r²SCAN+rVV10 predicts that the etch step (*O)2SiF2 + HF(g) + HF(g) → (*O)SiF3 + *OH + HF(g) (HF breaking the Si-O back bond, with a second HF as the proton's relay; once the site has reacted with 1 HF) on amorphous SiO2 surface with an OH density of 4.1 nm⁻² (1.45 nm² cell, Si site starting with 1.57 and 1.58 Å bonds to F and 1.59 and 1.61 Å bonds to O) (remark: one patch of a glass that a learned potential made; one site of one small amorphous model; the surface is metastable, as it has a lower form) has a silicon-fluorine distance in the transition-state geometry, for the bond that forms of 1.88 Å, a fluorine-hydrogen distance in the transition-state geometry, for the bond that forms of 1.16 Å, an oxygen-hydrogen distance in the transition-state geometry, for the bond that forms of 1.25 Å, a F-H distance at the transition state, a bond that the reaction breaks, shorter of two of 1.11 Å, a F–H distance at the saddle point, longer of two bonds broken by the reaction of 1.13 Å and an interatomic Si-O distance in the activated complex (bond cleaved by the reaction) of 1.72 Å.